Simulation summary

## α-cristobalite SiO$_{2}$(101) with single silanols (one OH per surface Si) at 4.9 per nm², reaction O-WCl4* + H2O + H2O → O-WCl3(OH)* + HCl + H2O (co-reactant's ligand exchange; following O-H* + WCl5 → O-WCl4* + HCl; the grafted W is bonded to one O and one OH of the surface), A = 1.63 nm² per surface cell
r2SCAN+rVV10 results
r(W-O), bond formed, in the product geometry: 1.87 Å